We ran r²SCAN, from the optical spectrum on BaSn₃ in P6₃/mmc, #194 and found that its intraband plasma frequency is 5.23 eV.

We ran r²SCAN+rVV10 on Mg2HgCdSe4 in I-42m and found that its ΔE_f is -0.96 eV atom⁻¹.

When Ba₅Te₃I₃ in C2/m, #12 is calculated with r2SCAN, the transport spin polarization (negative if minority spins dominate) is 0.00 %, the ω_p,min over all directions is 1.55 eV, the maximum directional plasma frequency ω_p,max is 2.30 eV, the ρλ product is 62.4 10⁻¹⁶ Ω m², the ρλ along the best axis is 45.4 10⁻¹⁶ Ω m² and the ρλ figure of merit along the least favorable axis is 91.1 10⁻¹⁶ Ω m².

We ran r²SCAN+rVV10 on the (1 0 0) perovskite BiRhO₃ surface and found that its surface energy γ is 1.29 J m⁻².